PET-MAD-S 1.6 (machine-learned potential) run on HfTiPd4Al2 (P-6m2) finished: C44 = 41.69 GPa, Poisson's ratio from the Hill-averaged bulk and shear moduli = 0.333, aggregate compressional wave velocity VP = 5.072 km s⁻¹, transverse elastic wave velocity in the polycrystal = 2.536 km s⁻¹, Debye characteristic temperature from elastic data = 334.3 K